PBEsol gives Rb6OPo2 (space group P-3m1) (remark: doubtful) a relative permittivity ε_r (electronic contribution, averaged over directions) of 4.677 and a long-wavelength index of refraction (isotropic average) of 2.163. PBEsol predicts that CaGeTe2 (space group No. 12) has a relative permittivity ε_r (electronic contribution, averaged over directions) of 13.71 and a long-wavelength index of refraction (isotropic average) of 3.702. LDA predicts that Ba2HgO2Cl2 (space group No. 12) has a relative permittivity ε_r (electronic contribution, averaged over directions) of 3.658, a long-wavelength index of refraction (isotropic average) of 1.913 and a lowest optical phonon frequency at Γ (imaginary shown as negative) of 77.99 cm-1. Measurements on YVO4 (I41/amd) find a refractive index of 2.1 (tetragonal, single crystal, average index) and a size of the birefringence of 0.23 (tetragonal, single crystal, at 589 nm). LDA gives YVO4 (space group No. 141) a relative permittivity ε_r (electronic contribution, averaged over directions) of 4.306, a long-wavelength index of refraction (isotropic average) of 2.075 and a Δn (n_e − n_o) of 0.210. r2SCAN gives Cs3RbNa4Se2Te2 (space group I4mm) a relative permittivity ε_r (electronic contribution, averaged over directions) of 3.823, a long-wavelength index of refraction (isotropic average) of 1.955 and a Δn (n_e − n_o) of -0.010. r2SCAN gives Na2YScSe2S2 (space group P2/m) a relative permittivity ε_r (electronic contribution, averaged over directions) of 5.448 and a long-wavelength index of refraction (isotropic average) of 2.334. PBEsol predicts that Sn3GeS8 (space group No. 5) has a relative permittivity ε_r (electronic contribution, averaged over directions) of 5.947 and a long-wavelength index of refraction (isotropic average) of 2.439. r²SCAN+D3(BJ) gives ScIn2GaN4 (space group C2/m) a relative permittivity ε_r (electronic contribution, averaged over directions) of 8.619 and a long-wavelength index of refraction (isotropic average) of 2.936. r2SCAN gives Cd2SnSiP4 (space group No. 82) (+2.4% biaxial strain in (110), no Poisson relaxation) (remark: doubtful) a relative permittivity ε_r (electronic contribution, averaged over directions) of 10.48 and a long-wavelength index of refraction (isotropic average) of 3.237. PBEsol predicts that TiSi2C3 (space group No. 25) (remark: doubtful) has a relative permittivity ε_r (electronic contribution, averaged over directions) of 11.06 and a long-wavelength index of refraction (isotropic average) of 3.326. In experiments on Zn2GeO4 (hexagonal, R-3), the refractive index is 1.769 (at 589 nm, in the basal plane). r2SCAN gives Zn2GeO4 (space group No. 36) a relative permittivity ε_r (electronic contribution, averaged over directions) of 4.375 and a long-wavelength index of refraction (isotropic average) of 2.092. r2SCAN gives Sc3Al3P2O6 (space group C2/m) a relative permittivity ε_r (electronic contribution, averaged over directions) of 6.918 and a long-wavelength index of refraction (isotropic average) of 2.630.